Computed values

When the reaction IrCp(CO)2(g) + 23/2 N2O(g) → Ir(s) + 5 CO2(g) + 2 CO(g) + H2(g) + 23/2 N2(g) + 3/2 H2O(g) is calculated with r²SCAN+rVV10//rev-vdW-DF2 (remark: this method missed its lab check, putting depositions too far uphill), the electronic energy change of the reaction, ΔE is -27.18 eV, the reaction free energy at 200 °C with each gas at 1 bar is -33.81 eV, the reaction free energy at 300 °C with each gas at 1 bar is -35.03 eV and the reaction free energy at 400 °C with each gas at 1 bar is -36.28 eV.
When the reaction CH3CH2OH(g) → 1/2 CO2(g) + 3/2 CH4(g) is calculated with r²SCAN+rVV10//rev-vdW-DF2 (remark: not checked against measurements), the electronic energy change of the reaction, ΔE is -0.68 eV, the reaction free energy at 200 °C with each gas at 1 bar is -1.36 eV, the reaction free energy at 300 °C with each gas at 1 bar is -1.48 eV and the reaction free energy at 400 °C with each gas at 1 bar is -1.60 eV.
When the reaction 6 AlH3(N(CH3)3)(g) + 1/2 [ScBr3]2(g) → Al3Sc(s) + 3 AlBr(g) + 6 N(CH3)3(g) + 9 H2(g) is calculated with rev-vdW-DF2 (remark: this method missed its lab check, putting depositions too far uphill), the electronic energy change of the reaction, ΔE is 4.67 eV, the reaction free energy at 200 °C with each gas at 1 bar is -2.64 eV, the reaction free energy at 300 °C with each gas at 1 bar is -4.06 eV and the reaction free energy at 400 °C with each gas at 1 bar is -5.48 eV.
We ran rev-vdW-DF2 on the reaction Ru(CH3)Cp(CO)2(g) + CH3OH(g) → Ru(s) + CpH(g) + HCHO(g) + 2 CO(g) + CH4(g) (remark: this method missed its lab check, putting depositions too far uphill) and found that its electronic energy change of the reaction, ΔE is 2.12 eV, its reaction free energy at 200 °C with each gas at 1 bar is -0.17 eV, its reaction free energy at 300 °C with each gas at 1 bar is -0.58 eV and its reaction free energy at 400 °C with each gas at 1 bar is -0.99 eV.
We ran rev-vdW-DF2 on the reaction MoF5(g) + 5/2 CH3CH2OH(g) → Mo(s) + 5/2 CH3CHO(g) + 5 HF(g) (remark: this method missed its lab check, putting depositions too far uphill) and found that its electronic energy change of the reaction, ΔE is 2.82 eV, its reaction free energy at 200 °C with each gas at 1 bar is -0.08 eV, its reaction free energy at 300 °C with each gas at 1 bar is -0.61 eV and its reaction free energy at 400 °C with each gas at 1 bar is -1.15 eV.
We ran rev-vdW-DF2 on the reaction Ni(CH2CHCH2)2(g) + Si2H6(g) → NiSi2(s) + CH3CHCH2(g) + CH2CCH2(g) + 3 H2(g) (remark: this method missed its lab check, putting depositions too far uphill) and found that its electronic energy change of the reaction, ΔE is -1.32 eV, its reaction free energy at 200 °C with each gas at 1 bar is -3.23 eV, its reaction free energy at 300 °C with each gas at 1 bar is -3.59 eV and its reaction free energy at 400 °C with each gas at 1 bar is -3.95 eV.
We ran RPBE//rev-vdW-DF2 on the net ALD reaction RuH2(PF3)4(g) + 6 Al(C2H5)3(g) → RuAl6(s) + 10 H2(g) + 18 C2H4(g) + 4 PF3(g) (remark: this method missed its lab check, putting depositions too far uphill) and found that its electronic energy change of the reaction, ΔE is 13.34 eV, its reaction free energy at 200 °C with each gas at 1 bar is -5.07 eV, its reaction free energy at 300 °C with each gas at 1 bar is -8.32 eV and its reaction free energy at 400 °C with each gas at 1 bar is -11.54 eV.
When the reaction Ti(CH3)2Cp2(g) + Si2H6(g) → TiSi2(s) + 2 CpH(g) + C2H4(g) + 3 H2(g) is calculated with rev-vdW-DF2 (remark: this method missed its lab check, putting depositions too far uphill), the electronic energy change of the reaction, ΔE is 0.71 eV, the reaction free energy at 200 °C with each gas at 1 bar is -1.90 eV, the reaction free energy at 300 °C with each gas at 1 bar is -2.39 eV and the reaction free energy at 400 °C with each gas at 1 bar is -2.88 eV.
We ran r²SCAN+rVV10//rev-vdW-DF2 on the reaction TiBr4(g) + 3 Al(CH3)3(g) → Al3Ti(s) + 5/2 C2H6(g) + 4 CH3Br(g) (remark: this method missed its lab check, putting depositions too far uphill) and found that its electronic energy change of the reaction, ΔE is 2.26 eV, its reaction free energy at 200 °C with each gas at 1 bar is 1.98 eV, its reaction free energy at 300 °C with each gas at 1 bar is 1.87 eV and its reaction free energy at 400 °C with each gas at 1 bar is 1.78 eV.
When the reaction 2 TiSi(s) + SiH2I2(g) → 3/2 TiSi2(s) + 1/2 TiI4(g) + H2(g) is calculated with RPBE//rev-vdW-DF2 (remark: this method missed its lab check, putting depositions too far uphill), the electronic energy change of the reaction, ΔE is -0.33 eV, the reaction free energy at 200 °C with each gas at 1 bar is -0.58 eV, the reaction free energy at 300 °C with each gas at 1 bar is -0.62 eV and the reaction free energy at 400 °C with each gas at 1 bar is -0.67 eV.
When the reaction 1/2 [Cu(iPr-amd)]2(g) + 7/2 [Al(CH3)2Cl]2(g) + 7/2 H2(g) → CuAl2(s) + Al(iPr-amd)(CH3)2(g) + 4 Al(CH3)3(g) + 7 HCl(g) (iPr-amd: N,N'-diisopropylacetamidinate) is calculated with optB88-vdW//rev-vdW-DF2 (remark: this method missed its lab check, putting depositions too far uphill), the electronic energy change of the reaction, ΔE is 11.07 eV, the reaction free energy at 200 °C with each gas at 1 bar is 7.16 eV, the reaction free energy at 300 °C with each gas at 1 bar is 6.39 eV and the reaction free energy at 400 °C with each gas at 1 bar is 5.63 eV.
When the reaction Al(CH3CH(CH2)CH3)3(g) + Co(EtCp)2(g) → CoAl(s) + 2 cyclo[C(CHCH3)CHCHCHCH](g) + CH3CH(CH3)CH3(g) + 2 CH3C(CH2)CH3(g) + 3/2 H2(g) is calculated with optB88-vdW//rev-vdW-DF2 (remark: this method missed its lab check, putting depositions too far uphill), the electronic energy change of the reaction, ΔE is 1.58 eV, the reaction free energy at 200 °C with each gas at 1 bar is -2.10 eV, the reaction free energy at 300 °C with each gas at 1 bar is -2.77 eV and the reaction free energy at 400 °C with each gas at 1 bar is -3.43 eV.